bilayer of BiTeI (Te-Bi-I from the bottom) on BiTeI (I-Bi-Te from the bottom) in AcB BcA stacking, sites lettered from the bottom, anions in capitals / HSE06-D3(BJ) on r2SCAN+rVV10 geometries (remark: not checked against measurements; sensitive to the layer spacing, which this method didn't relax) / energy relative to AcB CaB stacking 206.81 meV per unit cell